DFT results

crystal; space group; theory; net magnetic moment μ [μB/atom]
trigonal cesium cobalt titanium oxide CsCoTi2O6; P-31m; r²SCAN; 0.00